Within DFT (PBE), Li3CaH5 (Cmcm, orthorhombic) is found to have a theoretical density of 1.24 g/cc, an energy relative to competing phases of 50 meV per atom and an atomization energy per atom of 2.42 eV atom⁻¹.

AlN: AlN with 1 C and 3 O added, and 1 Al and 2 N removed, in charge state −1, structure c6dff5 was studied in r2SCAN meta-GGA, where its energy difference ΔE with respect to the starting configuration equals -3.36 eV.